First-principles data

Task: estimate the MACE-MPA-0 (machine-learned potential) result for MnFe4Ni5 (space group P2/m).
Answer: lowest optical-branch frequency at the BZ center (negative for an imaginary mode) 115.8 1/cm

Q: What does PBEsol give for Ga2InSbAs2 (space group P3m1)?
A: The lowest optical-branch frequency at the BZ center (negative for an imaginary mode) is 31.99 1/cm.

Task: estimate the PBEsol result for a 2D form of ZrSSe (in-plane εxx = εyy = +2%).
Answer: lowest optical-branch frequency at the BZ center (negative for an imaginary mode) 114.4 1/cm

Q: What does SevenNet-l3i5 (machine-learned potential) give for YCd4SbO4 (space group P4/mmm)?
A: The lowest optical-branch frequency at the BZ center (negative for an imaginary mode) is 32.62 1/cm.

Task: estimate the PBEsol result for a sheet of H2CdO2 (-2% biaxial strain in its plane).
Answer: lowest optical-branch frequency at the BZ center (negative for an imaginary mode) 225.5 1/cm

Q: What does LDA give for MgSnN2 (space group R3m) (remark: doubtful)?
A: The lowest optical-branch frequency at the BZ center (negative for an imaginary mode) is 134.0 1/cm.

Task: estimate the PET-OMAD-S (machine-learned potential) result for MoPbS4 (space group Cmmm).
Answer: lowest optical-branch frequency at the BZ center (negative for an imaginary mode) -97.23 1/cm

Q: What does r2SCAN give for Nb2C (space group P-3m1)?
A: The lowest optical-branch frequency at the BZ center (negative for an imaginary mode) is 154.2 1/cm.

Q: What does PBEsol give for Cu3NbSe4 (space group P-43m) (on the lattice of Cu3NbS4)?
A: The lowest optical-branch frequency at the BZ center (negative for an imaginary mode) is 72.34 1/cm, the orientationally averaged electronic relative permittivity εr,∞ is 8.997, the directionally averaged long-wavelength refractive index is 2.999 and the ne − no is 0.000.

Q: What does PET-OMat-S (machine-learned potential) give for Co2Ag3Cu (space group P2/m)?
A: The lowest optical-branch frequency at the BZ center (negative for an imaginary mode) is 47.76 1/cm.

Task: estimate the BLYP result for ZnSnSe2 (space group Pm).
Answer: lowest optical-branch frequency at the BZ center (negative for an imaginary mode) 58.81 1/cm

Task: estimate the EAM (force field) result for CoAl3 (space group Pm-3m) (+2.4% uniaxial strain along [111], other dimensions held).
Answer: lowest optical-branch frequency at the BZ center (negative for an imaginary mode) -61.30 1/cm

Task: estimate the PET-OMat-S (machine-learned potential) result for ScCd2 (space group I41/amd).
Answer: lowest optical-branch frequency at the BZ center (negative for an imaginary mode) 47.93 1/cm

In the lab, unstrained LaAlO3 (R-3c) shows a refractive index of 2 (single crystal, at 611 nm). In the lab, unstrained LaAlO3 (phase not stated) shows an electronic permittivity of 4.
Task: estimate the PBE result for LaAlO3 (space group I4/mcm) (+3% biaxial strain in the (001) plane).
Answer: lowest optical-branch frequency at the BZ center (negative for an imaginary mode) -95.06 1/cm, orientationally averaged electronic relative permittivity εr,∞ 4.710, directionally averaged long-wavelength refractive index 2.170 and ne − no 0.020

Q: What does SevenNet-0 (machine-learned potential) give for CaMgFeH6 (space group F-43m) (+0.75% equibiaxial strain in (110))?
A: The lowest optical-branch frequency at the BZ center (negative for an imaginary mode) is -301.5 1/cm.

Task: estimate the PET-MAD-S 1.6 (machine-learned potential) result for Mg2MoN2F (space group P-6m2).
Answer: lowest optical-branch frequency at the BZ center (negative for an imaginary mode) 84.20 1/cm

Q: What does PBE give for ordered In0.5Ga0.5P0.5As0.5 (space group R3m) (+0.5% equibiaxial strain in (0001))?
A: The lowest optical-branch frequency at the BZ center (negative for an imaginary mode) is 56.32 1/cm.

Q: What does PBE give for Ga2AlP3 (space group I-4m2) (-0.8% equibiaxial strain in (001))?
A: The lowest optical-branch frequency at the BZ center (negative for an imaginary mode) is 96.18 1/cm.

Task: estimate the PBEsol result for Si2CGe (space group P3m1) (uniaxial [0001] strain of -3.6%, laterally clamped).
Answer: lowest optical-branch frequency at the BZ center (negative for an imaginary mode) 80.73 1/cm

Task: estimate the PET-OMAD-S (machine-learned potential) result for SnSi3 (space group R3m).
Answer: lowest optical-branch frequency at the BZ center (negative for an imaginary mode) 63.21 1/cm

Q: What does PET-OMat-S (machine-learned potential) give for NbCu (space group P-6m2)?
A: The lowest optical-branch frequency at the BZ center (negative for an imaginary mode) is 113.2 1/cm.

Q: What does PET-OMat-S (machine-learned potential) give for lanthanum scandium oxide (space group P-3m1)?
A: The lowest optical-branch frequency at the BZ center (negative for an imaginary mode) is 67.46 1/cm.

Task: estimate the PBE result for rosiaite-type strontium metaantimonate (+3% equibiaxial strain in (0001)).
Answer: lowest optical-branch frequency at the BZ center (negative for an imaginary mode) 112.6 1/cm and orientationally averaged electronic relative permittivity εr,∞ 3.620

Task: estimate the PET-MAD-S 1.6 (machine-learned potential) result for TiPtSi (space group Pnma) (-1.5% equibiaxial strain in (001)).
Answer: lowest optical-branch frequency at the BZ center (negative for an imaginary mode) 75.19 1/cm